Computed values

Within DD-PBE0 on HSE06 geometries, Sc replacing Al neighboring interstitial N in 2H-aluminum nitride (charge 0, spin 1/2, about Cs symmetry, nucleus: Al with 4 N at 1.87 to 1.90 Å, 4.57 Å from the atom with the most spin, mean of 2 alike) is found to have a ²⁷Al quadrupolar coupling constant of -2.23 MHz and an atomic spin population (Voronoi partitioning) of 0.002 electrons. F on O's site next to interstitial H in theta-Al2O3 [C2/m] (charge -1, spin 1/2, on the O site with 3 Al at a mean 1.83 Å, about C1 symmetry, nucleus: Al with 4 O at 1.78 to 1.83 Å, 2.61 Å from the atom with the most spin) was studied in PBEsol on HSE06 geometries (remark: this charge is never the stable one), where its ²⁷Al quadrupolar coupling constant equals 3.78 MHz and its atomic spin population (Voronoi partitioning) equals 0.154 electrons.